Calculations on Cr2Co3Sn2 [R3m] (+2% biaxial strain in the (0001) plane) with v2-sregTM yield a DOS within ~0.2 eV of EF of 0.955 states/eV per atom, an electron spin polarization in an energy window around EF of 80.66 % and a maximum local spin moment of 2.551 μ_B.

With DFT (PBEsol), we obtain for Na2ScMnO4 [P2/m] a DOS within ~0.2 eV of EF of 0.126 states/eV per atom, an electron spin polarization in an energy window around EF of 99.87 % and a maximum local spin moment of 3.603 μ_B.

With DFT (r2SCAN), we obtain for Sc2SiSe [R-3m] a DOS within ~0.2 eV of EF of 0.186 states/eV per atom and a Fermi velocity averaged over the Fermi surface of 5.525 10⁵ m/s.

With hybrid DFT (HSE06), we obtain for CaLaIr4As4 [P4/mmm] (+4.5% biaxial strain in the (001) plane) (remark: doubtful) a DOS within ~0.2 eV of EF of 0.431 states/eV per atom.

With HLE17, we obtain for Ni2CuAl4 [R-3m] a DOS within ~0.2 eV of EF of 0.308 states/eV per atom.

With DFT (r2SCAN), we obtain for ScTa5 [P-62m] (at 1 GPa) a DOS within ~0.2 eV of EF of 1.099 states/eV per atom and an enthalpy relative to the Cm phase of 75.38 meV/atom.

With DFT (PBEsol), we obtain for MgSn3 [Pm-3m] (on the lattice of LaSn3) (remark: doubtful) a DOS within ~0.2 eV of EF of 0.553 states/eV per atom and a Fermi velocity averaged over the Fermi surface of 7.645 10⁵ m/s.

With PBEsol+D3, we obtain for TlHO [P-1] a DOS within ~0.2 eV of EF of 0.476 states/eV per atom.

With DFT (r2SCAN), we obtain for MgTiAg4 [Cmmm] (+0.75% uniaxial strain along [100]) a DOS within ~0.2 eV of EF of 0.449 states/eV per atom, a strain-induced change in total energy of 0.537 meV/atom and an axial stress under uniaxial loading (tensile positive) of 1.186 GPa.

Calculations on Co3Sn2Sb [P4/mmm] with DFT (LDA) (remark: doubtful) yield a DOS within ~0.2 eV of EF of 1.224 states/eV per atom.

With hybrid DFT (HSE06), we obtain for CsCl-type LaIn a DOS within ~0.2 eV of EF of 0.354 states/eV per atom and a Fermi velocity averaged over the Fermi surface of 4.543 10⁵ m/s.

Calculations on Ba2IrCuCd4 [Amm2] with MS1 yield a DOS within ~0.2 eV of EF of 0.494 states/eV per atom.

Calculations on Sc3Zr3MnSb2 [P-62m] with vdW-DF2 yield a DOS within ~0.2 eV of EF of 1.340 states/eV per atom.

With DFT (PBEsol), we obtain for PtNi2Si [I-4m2] a DOS within ~0.2 eV of EF of 0.654 states/eV per atom and a Fermi velocity averaged over the Fermi surface of 3.671 10⁵ m/s.

Calculations on ScRuZn5 [P4/mmm] (on the lattice of ScRuAl5) with rMS-RPBEl yield a DOS within ~0.2 eV of EF of 0.660 states/eV per atom.

With DFT (PBEsol), we obtain for SrCaMg2Ag4 [Pmm2] a DOS within ~0.2 eV of EF of 0.455 states/eV per atom.

With AM05, we obtain for Ag5Zn3 [P2/m] a DOS within ~0.2 eV of EF of 0.247 states/eV per atom.

Calculations on Hf2Ti2Al3 [P6/mmm] (+1.5% uniaxial strain along [1-100]) with AM05 yield a DOS within ~0.2 eV of EF of 0.504 states/eV per atom.

Calculations on Cu2In2SnSb [R3m] with DFT (LDA) (remark: doubtful) yield a DOS within ~0.2 eV of EF of 0.315 states/eV per atom.

With DFT (PBEsol), we obtain for rock-salt CoO [Fm-3m] (-0.8% biaxial strain in the (110) plane) (remark: not the ground state; doubtful) a DOS within ~0.2 eV of EF of 1.967 states/eV per atom.

With DFT (LDA), we obtain for Al2RuCu2 [I4/mmm] a DOS within ~0.2 eV of EF of 0.296 states/eV per atom.

Calculations on WCo2Zn [P4/mmm] (-0.8% biaxial strain in the (001) plane) with LAK yield a DOS within ~0.2 eV of EF of 0.582 states/eV per atom and a Fermi velocity averaged over the Fermi surface of 4.857 10⁵ m/s.

With optB88-vdW, we obtain for Ti6PtIn [Pm-3] (at 6 GPa) a DOS within ~0.2 eV of EF of 1.222 states/eV per atom.

Calculations on TaPt2Pd [Pmmn] (+1.6% biaxial strain in the (001) plane) with vdW-DF-C09 yield a DOS within ~0.2 eV of EF of 0.458 states/eV per atom.